Simulation summary

formula  space group  system  theory  remark  substitutional energy [eV]
Pb3S2Se  No. 164  Sb_S center, 1 in 8  PBEsol  doubtful  1.87
ordered W0.5Mo0.5S1.5Se0.5  No. 8  Re_Mo center (next to 5 S and 1 Se), 1 in 4  PBEsol  doubtful: it includes the strain energy of another functional's geometry  1.70
HfZrCN  P3m1  S substituting for N, 1 in 9  PET-OMAD-S (machine-learned potential)  -  1.35
InP (indium(III) phosphide)  No. 119  Zn_In center, under +2% of biaxial strain in the (001) plane, 1 in 16  PBE  doubtful: it includes the strain energy of another functional's geometry  0.59
In5P4As  Cm  Ge substituting for P (site 3 of 4), 1 in 12  PBEsol  doubtful  1.23
ordered GaTe0.5Se0.5  No. 187  Sb_Te center, 1 in 8  PET-OMat-S+D3(BJ) (machine-learned potential)  -  1.12
BiSbS3  -  Sn substituting for Bi in a sheet, 1 in 4  LAK  doubtful: it includes the strain energy of another functional's geometry  0.47
CoPtSi2  No. 26  Mn_Co center, 1 in 8  PBE  -  0.59
cubic barium fluoride  No. 225  Y_Ba center, 1 in 8  PBEsol  -  1.36
Li11Mg  P-6m2  Zn substituting for Li (site 4 of 6), 1 in 44  PBE  doubtful: it includes the strain energy of another functional's geometry  -0.28
Ga4As3N  P-43m  Se substituting for As, 1 in 12  PBEsol  -  -0.61
chalcopyrite zinc tin phosphide  -  Bi_Sn center, 1 in 8  PET-OMat-S+D3(BJ) (machine-learned potential)  -  1.50